{"compound": "Ta_Ru at the Σ5 (310)[001] STGB of CsCl-type RuAl", "system": "solute at the most compressed Ru site of the GB, 1 atom per 0.84 nm²", "method": "r2SCAN meta-GGA", "remark": "not checked against measurements", "E_seg relative to a substitutional site in bulk RuAl (negative if bound) [eV]": 1.09}
{"compound": "Si substituting for Al at the coincidence interface of RuAl(110) with N-terminated TiN(111)", "system": "one solute atom per 1.64 nm², matched at 13:21 surface cells, rotated by 11.3°, TiN strained by 1.7% and -1.2%", "method": "RPBE", "remark": "not checked against measurements; an idealized interface, with no sites tried inside the TiN", "min E_seg vs. substitutional solute in bulk RuAl (E_seg < 0: segregation favored) [eV]": 0.02}
{"compound": "P substituting for Al at the metastable form of the coincidence interface of RuAl(110) with O-terminated α-quartz SiO2(0001)", "system": "substituting on the most compressed Al site, one solute atom per 1.26 nm², matched at 10:6 surface cells, rotated by 0°, SiO2 strained by 1.1% and -1%", "method": "r2SCAN meta-GGA", "remark": "not checked against measurements; an idealized interface, with no sites tried inside the SiO2; the partner has distorted; the clean interface may be only metastable; may not be fully relaxed; the host has moments that may be an artifact; the interface was relaxed in a higher electronic state", "E_seg relative to a substitutional site in bulk RuAl (negative if bound) [eV]": -0.46}
{"compound": "Ru in place of Al at the RuAl(110) / 3C-SiC(111) (Si-terminated) coincidence interface", "system": "single antisite per 1.64 nm², domain-matched 13:20 in surface cells, rotated 16.1°, residual strain of 0.8% and -1.3% in the SiC", "method": "RPBE", "remark": "not checked against measurements; an idealized interface, with no sites tried inside the SiC", "min E_seg vs. substitutional solute in bulk RuAl (E_seg < 0: segregation favored) [eV]": -0.73}
{"compound": "aluminum substituted for ruthenium at the coincidence-site-lattice (CSL) interface of RuAl(110) and Ti(0001)", "system": "one antisite per 1.26 nm² of interface, 10:18 surface-cell match, rotation angle 5.3°, Ti under -2.2% and -4.2% in-plane strain", "method": "RPBE", "remark": "not checked against measurements; an idealized interface, with no sites tried inside the Ti; a lower structure may exist; a lower, rearranged form isn't counted", "min E_seg vs. substitutional solute in bulk RuAl (E_seg < 0: segregation favored) [eV]": 0.08}